First-principles data

With r²SCAN, we obtain for Hf2Ag3B3 in C2/c an enthalpy of formation of -0.56 eV atom⁻¹.